First-principles data

Within r2SCAN+rVV10, Ca4Al2(CO3)(OH)12·5H2O in P1 is found to have a m*e (∥ layers) of 0.54 mₑ, an electron effective mass for density of states calculations of 0.56 mₑ, a conduction-band effective DOS at 300 K of 1e+19 cm⁻³, an energy of the next conduction band above the lowest one of 1.09 eV, a mh* (DOS) of 22 mₑ and a 300 K effective density of valence-band states NV of 2.6e+21 cm⁻³. Within r2SCAN+rVV10, LiMg2InTe4 in I-42m is found to have an average volume per atom of 33 Å³/atom. Ag2Au6Zn in P42/mnm was studied in r²SCAN, where its computed band gap Eg equals 0.0 eV. Tl2PbP2O7 in R32 was studied in HSE, where its computed minimum direct energy gap equals 4.62 eV, its computed electronic band gap Eg with SOC included equals 3.37 eV and its computed minimum direct band gap with spin-orbit coupling equals 4.04 eV. Within r2SCAN+U, Ba2FeV2O9 in P21/m is found to have a volume dependence of the magnetic moment, ∂ln m/∂ln V of 0.05 and a bulk modulus −V(∂P/∂V) of 51.6 GPa. Ba2PbPaS6 in P21/c was studied in r2SCAN+rVV10, where its shortest Pa–S distance equals 2.61 Å, its shortest Pb–S distance equals 2.76 Å and its shortest Ba–S distance equals 3.14 Å. Within r2SCAN+U, NaU(SO4)2·H2O in P3221 is found to have a mean atoms-in-molecules (AIM) basin volume for Na of 8.9 Å3, a mean atoms-in-molecules (AIM) basin volume for U of 18.4 Å3, a mean atoms-in-molecules (AIM) basin volume for H of 2.2 Å3, a mean atoms-in-molecules (AIM) basin volume for S of 3.5 Å3 and a mean atoms-in-molecules (AIM) basin volume for O of 15.9 Å3. YMg2Ti3S8 in R-3m was studied in r²SCAN, where its B/G equals 2.58, its longitudinal sound velocity equals 6.13 km/s, its transverse speed of sound equals 3.10 km/s, its mean acoustic wave velocity equals 3.47 km/s, its ΘD equals 374 K and its minimum lattice thermal conductivity equals 0.90 W m⁻¹ K⁻¹. CdTl2GePo4 in I-42m was studied in r2SCAN+rVV10, where its B/G equals 2.19, its longitudinal sound velocity equals 2.19 km/s, its transverse speed of sound equals 1.17 km/s, its mean acoustic wave velocity equals 1.30 km/s, its ΘD equals 121 K and its minimum lattice thermal conductivity equals 0.24 W m⁻¹ K⁻¹. La3CeO4Cl4 in Pmm2 was studied in r2SCAN+U, where its electron effective mass along the a axis equals 1.5 mₑ, its electron effective mass me* along the b direction equals 1.8 mₑ and its electron effective mass along the c axis equals 3.5 mₑ. Dy3FeO6 in Cmc21 was studied in r2SCAN+U, where its site-projected moment m(Fe), neglecting 4f moments equals 3.73 Bohr magnetons. La4Cu3Bi8 in P-4m2 was studied in r2SCAN+rVV10, where its CIELAB lightness L* equals 74, its redness (a*) equals 0.00, its CIE b* equals -3 and its C* (CIELAB color) equals 3. Ag3AlS3 in P21/c was studied in r²SCAN, where its hole effective mass mh* at 20° from [100] equals 0.41 mₑ, its hole eff. mass (b direction) equals 1.1 mₑ and its hole effective mass at 20° from the c* axis equals 1.7 mₑ. Within r²SCAN, Mg3Ru2 in P4132 is found to have a closest Ru–Ru contact distance of 2.54 Å and a shortest Mg–Ru distance of 2.80 Å. Within r²SCAN, Sr5LaIn6 in Cmmm is found to have a DOS(EF) of 0.54 per eV per atom. Within r²SCAN, InRh3O6 in Cmmm is found to have a bulk modulus −V(∂P/∂V) of 217 GPa.